First-principles data

| Crystal | Case | Method | Remark | r.m.s. radius of the attached electron's orbital in the geometry-optimised anion [Å] |
|---|---|---|---|---|
| gaseous AlMe2(hmds) | name: (bis(trimethylsilyl)amido)dimethylaluminium | ωB97M-V//ωB97X-D3(BJ) | the ion is at best metastable | 2.4 |